First-principles data

We ran r²SCAN on an O atom (bonded to 2 In and 2 Ga; 2.55 Å from the defect) at an O vacancy holding two H (charge 0; as two H on metals; the missing O was bonded to 3 In and 1 Zn; nearest metals In at 1.8 Å, Zn at 2.0 Å, In at 2.2 Å, In at 2.6 Å and Ga at 3.5 Å) in amorphous form of InGaZnO4 (remark: not checked against measurements; a learned potential made the glass; includes a lasting rearrangement of the glass; with the core hole its sign may differ) and found that its initial-state O 1s binding-energy shift (relative to its element's mean in the defect-free film) is 0.34 eV and its initial-state O 1s binding-energy shift (relative to the same atom without the defect) is -0.26 eV.

We ran CCSD(T)//ωB97X-D3(BJ) on the gas-phase electron-impact dissociative ionization e + NbF3 → NbF2⁺ + F + 2e (remark: not checked against measurements; a ground state's spin is unsure) and found that its thermochemical threshold energy at 0 K is 13.82 eV.

We ran LDA on wurtzite AlN with Zn on 16.7% of the cation sites and Si on 16.7% of the cation sites (stress-free, one quasi-random Al32Zn8Si8N48 cell, uniform polarization reversal through the layered hexagonal structure) (remark: not checked against measurements) and found that its switching barrier is 293.4 meV per formula unit, its energy of the reversed state relative to the start, with the dopants left in place is 0.1 meV per formula unit and its spontaneous polarization (half the charge switched along c) is 139.8 μC/cm².

When a surface Ru atom (bonded to H, 6 Al and 4 Ru; level with the adsorbate-free surface's top heavy atom) beside reacted SiH2I2 (split into SiH (on Ru), H (on Ru), I (on Ru) and I (on Al and Ru)) on clean (110) surface of RuAl (coverage = 1.00/nm2) is calculated with r2SCAN ΔSCF on r2SCAN+rVV10 geometries (remark: its lab check passed, but had no case like this; its calibration, in a metal, may not carry over; other products may be lower), the core-level Ru 3d5/2 binding energy (from the Fermi level, calibrated to one measured line) is 278.58 eV.

When the gas-phase reaction Hf(NHMe)(OMe)3 → Hf(OMe)3 + NHMe is calculated with CCSD(T)//PBE0-D3(BJ) (remark: not checked against measurements), the bond dissociation enthalpy at 298 K is 397.9 kJ/mol.

We ran r2SCAN+rVV10 on polar orthorhombic (Pca21) ZrO2 with Ce on 6.25% of the cation sites (clamped to the polar phase's (111) plane at -1% biaxial strain, in its own lowest orientation, one quasi-random Zr30Ce2O64 cell) and found that its volume per cation site is 34.02 Å³ and its mean in-plane stress (positive if tensile) is -3.6 GPa.

We ran rev-vdW-DF2 on r2SCAN+rVV10 geometries on the reaction P-O + H2O → P-OH + H-O of one molecule with one P-O bond in phosphosilicate glass with one P to eight Si (modelled as Si32P4O74) (at one 1.58 Å bond picked for a low transition state and for a low product, with the attacked P bonded to 4 O, and the leaving O to 1 P and 1 Si at an angle of 147° to the bond) (remark: the same calculation in r2SCAN+rVV10 missed its lab check on reaction energies; the glass is a bond-switching model; other bonds change too) and found that its reaction energy (from the free gas and the empty glass, negative if favourable) is -0.70 eV.

When the vanadium interstitial in silicon-I (charge +1, spin 2, about D2d symmetry, nucleus: V with 10 Si at 2.47 to 2.75 Å, part of the defect and with the most spin) is calculated with PBEsol on HSE06 geometries (remark: the ground state is unsure; not a gapped ground state in this method), the net spin on the atom (in its Voronoi cell) is 2.030 electrons.

We ran RPBE//rev-vdW-DF2 on the dissociation of adsorbed CH2CHNH2 into adsorbed CHCHNH2 and H on the Al/Ni-terminated NiAl(110) surface (remark: not checked against measurements) and found that its reaction energy (each species adsorbed separately) is 0.25 eV.

We ran ωB97M-V//ωB97X-D3(BJ) on the gas-phase reaction e + VO → O⁺ + V + 2e (remark: not checked against measurements; a ground state's spin is unsure) and found that its thermochemical threshold energy at 0 K is 19.84 eV.

When the vacancy-Cl pair (V_Al–Cl_O) in α-alumina (R-3c) (charge -1, spin 1/2, about C1 symmetry, nucleus: Al with 6 O at 1.76 to 2.08 Å, 1.95 Å from the atom with the most spin) is calculated with HSE06 (remark: the isotropic part lacks core polarization), the principal ²⁷Al hyperfine value (smallest in size) is -13.5 MHz, the principal ²⁷Al hyperfine value (middle in size) is -16.7 MHz and the principal ²⁷Al hyperfine value (largest in size) is -16.8 MHz.

We ran scalar-relativistic CCSD(T) on a free pair of neutral sodium and iron atoms (collision: head-on, energy: CM frame, electronic state: lowest found) (remark: not checked against measurements) and found that its distance of closest approach (at 1 eV) is 1.954 Å, its distance of closest approach (at 3 eV) is 1.693 Å, its distance of closest approach (at 10 eV) is 1.386 Å, its distance of closest approach (at 30 eV) is 1.124 Å, its distance of closest approach (at 100 eV) is 0.857 Å and its distance of closest approach (at 300 eV) is 0.615 Å.

We ran ωB97M-V//r2SCAN+rVV10 on Si(nPr)(OMe)3 adsorbed on dried amorphous SiO2, with strained, exposed Si and 1.4 free OH per nm² (molecular adsorption, coverage 0.69 nm⁻²) (remark: the same calculation in r2SCAN+rVV10 missed its lab check; one small patch, and a learned potential made the glass; the surface is metastable, as it has a lower form) and found that its adsorption energy (negative if bound) is -2.14 eV.

We ran r2SCAN+rVV10 with PBEsol's Born charges and ε∞ on the 24-formula-unit anatase TiO2 cell containing 2 La_Ti and 1 oxygen vacancy (V_O) (lowest arrangement found, stress-free, space group Pmm2, the ideal anatase cell's axes a ≤ b, single domain at 0 K and fixed strain) (remark: this method missed its lab check; the anatase cell is partly reconstructed; the cell is polar, so this may be a frozen ferroelectric's response; its symmetry isn't settled) and found that its permittivity between fields of ±1 MV/cm (along a) is 62.2, its polarization induced by 1 MV/cm (along a) is 5.42 μC/cm² and its energy density stored at 1 MV/cm (along a) is 2.70 J/cm³.

When glide on (0001) with slip vector 1/3[1-100] in beryllium oxide (P63mc) (glide-set plane, 2% in-plane biaxial compression) is calculated with LDA on r2SCAN geometries (remark: not checked against measurements), the unstable stacking fault energy (relaxed only along the normal) is 2127 mJ/m² and the fault energy after the whole slip (relaxed only along the normal) is 45.4 mJ/m².

When the reactant complex of the gas-phase protolysis Co(tmeda)Cl2 + CH3OH → Co(tmeda)(CH3O)Cl + HCl (quartet; tmeda: tetramethylethylenediamine) is calculated with ωB97X-D3(BJ), the entropy at 298 K and 1 bar relative to the separated reactants is -161.5 J/(mol K), the total Hirshfeld charge on the first reactant's atoms is -0.07 e and the net spin population on the first reactant's atoms is 2.97.

When model 2 of the a-SiO2/a-InGaZnO4 interface with a nearby oxygen vacancy (3.4 Å into the amorphous InGaZnO4 from interface 2, total charge 0, reaction: the O vacancy + H2 → 2 H on its cations) is calculated with r2SCAN + transition-state theory with a kT/h prefactor (remark: one path at one site in one model; not checked against measurements), the log10 of the zero-point-corrected forward rate per second (at 125 °C) is 7.4, the log10 of the zero-point-corrected forward rate per second (at 400 °C) is 9.9, the log10 of the zero-point-corrected reverse rate per second (at 125 °C) is 3.1 and the log10 of the zero-point-corrected reverse rate per second (at 400 °C) is 7.3.

When the Ca self-interstitial (Ca_i) in Al4Ca (I4/mmm) is calculated with PBEsol + defect scattering theory (remark: not checked against measurements; less reliable, as a host atom has left its site), the residual resistivity in the dilute limit (averaged over directions) is 25.8 μΩ cm per at.%.

When an O atom (bonded to 1 In, 1 Ga and 1 Zn; 3.93 Å from the defect) at interstitial H (charge -1; as a hydroxyl; nearest metals Zn at 2.6 Å, Zn at 2.6 Å, Ga at 2.6 Å, Ga at 2.6 Å and In at 2.9 Å) in amorphous phase of In-Ga-Zn-O with 1:1:2 cation stoichiometry is calculated with r²SCAN (remark: such values missed their lab check; a learned potential made the glass; metals trap two of the electrons, and in HSE06 such forms are almost never as stable as charge +1; includes a lasting rearrangement of the glass; the sign means little, as η is near 1), the quadrupole coupling C_Q of ¹⁷O is -3.55 MHz and the field-gradient asymmetry η is 0.90.

We ran r2SCAN+rVV10 on bis(ethylcyclopentadienyl)ruthenium adsorbed on a full inhibitor layer of butanethiol (bound by BuSH + OH* → C4H9S* + H2O; 5.7 per nm²), less one molecule per cell, on wurtzite-type CoO(0001) surface with a bridging OH coverage of 5.7 nm⁻² (model of the native oxide of Co) (1.40 nm² supercell) and found that its shortest distance from the molecule's Ru to an inhibitor's H is 3.17 Å, its height of the precursor's Ru above the undisturbed layer's top heavy atom is 2.6 Å and its net Bader charge of the adsorbed molecule is 0.01 e.

We ran HSE06 on r2SCAN geometries on an O atom (bonded to 2 In and 1 Ga; 2.57 Å from the defect) at an O vacancy holding two H (charge 0; as two H on metals; the missing O was bonded to 1 In and 2 Ga; nearest metals Ga at 1.8 Å, In at 2.1 Å, Ga at 2.5 Å, Zn at 3.3 Å and Ga at 3.4 Å) in amorphous phase of In-Ga-Zn-O with 2:3:1 cation stoichiometry (remark: such values missed their lab check; a learned potential made the glass) and found that its quadrupole coupling C_Q of ¹⁷O is 5.31 MHz.

We ran r2SCAN+rVV10 on wurtzite-type GaN ((0001)-oriented film, +2% biaxial strain) (remark: not checked against measurements) and found that its longitudinal sound speed along c at open circuit is 7.91 km/s.

We ran PBEsol on polar orthorhombic (Pca21) Hf0.5Zr0.5O2 with Er on 6.25% of the cation sites and compensating vacancies on 1.56% of the O sites ((111) film at 0% biaxial strain, one quasi-random Hf15Zr15Er2O63 cell, single domain, axis 1 the long one and 3 along the polarization as counted from fluorite) (remark: not checked against measurements) and found that its elastic constant C44 is 80 GPa, its elastic constant C55 is 77 GPa and its elastic constant C66 is 112 GPa.

When Si3Ge (space group P-4m2) in which As replaces 1.56% of the Ge atoms (1.9×10²⁰ cm⁻³) (ordered alloy, periodically repeated neutral dopants, lattice constants fixed at the undoped r2SCAN values, no SOC) is calculated with LAK on r2SCAN geometries (remark: the same calculation in HSE06 missed its lab check), the optical effective mass along c (undoped host with as many electrons in rigid bands) is 0.315 m_e and the optical effective mass perpendicular to c (undoped host with as many electrons in rigid bands) is 0.557 m_e.

When gaseous Nb(NtBu)Br⁻ (quartet, anion of: bromo(tert-butylimido)niobium) is calculated with ωB97X-D3(BJ), the zero-point energy is 3.438 eV.

When gaseous WO(NMe2)⁺ (singlet, cation of: (dimethylamido)oxotungsten) is calculated with r2SCAN-D4//ωB97X-D3(BJ) (remark: a ground state's spin is unsure), the electronic energy of the triplet relative to the singlet is -0.08 eV.

When the gas-phase dissociative ionization e⁻ + SiMe2(OiPr) → SiMe2⁺ + OiPr + 2 e⁻ is calculated with ωB97M-V//ωB97X-D3(BJ) (remark: not checked against measurements), the thermochemical threshold energy at 0 K is 11.42 eV.

We ran optB88-vdW//rev-vdW-DF2 on the reaction cyclo[CCCHCHCHCH]* + O* → cyclo[CCCCHCHCH]* + OH* on Mo(321) (remark: the same calculation in rev-vdW-DF2 missed its lab check; the barrier may be too low, as DFT didn't follow the whole path) and found that its activation barrier from the separately adsorbed reactants is 1.72 eV.

When the gas-phase electron-impact dissociative ionization IrBr(CO)2 + e⁻ → CO⁺ + IrBr(CO) + 2e⁻ is calculated with CCSD(T)//ωB97X-D3(BJ) (remark: not checked against measurements; includes a large, rough spin-orbit shift), the thermochemical threshold energy at 0 K is 16.57 eV.

We ran r2SCAN with HSE06 band edges on Sc substituting for C (Sc_C) in 4H-silicon carbide (2b site, CN = 4 (Si), d_avg = 1.88 Å) (remark: a further charge may be stable; this method missed its lab check) and found that its highest stable charge is 3 e and its lowest stable charge is 0.00 e.

We ran HSE06 + Boltzmann transport with a constant relaxation time on CaPd2Ge2 (I4/mmm) (r2SCAN structure) (remark: the same calculation in r2SCAN missed its lab check on Hall coefficients for a constant mean free path) and found that its ordinary weak-field Hall coefficient at 295 K (negative if electron-like) (field along a) is 1.50 ×10⁻¹⁰ m³/C, its ordinary weak-field Hall coefficient at 295 K (negative if electron-like) (field along c) is 0.449 ×10⁻¹⁰ m³/C and its ordinary weak-field Hall coefficient at 295 K (negative if electron-like) (averaged over directions) is 1.15 ×10⁻¹⁰ m³/C.

We ran r2SCAN-D4//ωB97X-D3(BJ) on the gas-phase dissociative ionization e⁻ + NMe2Pr → (CH3)2NCHCH2CH3 + H⁺ + 2 e⁻ (parent molecule: N,N-dimethylpropylamine) and found that its thermochemical threshold energy at 0 K is 17.27 eV.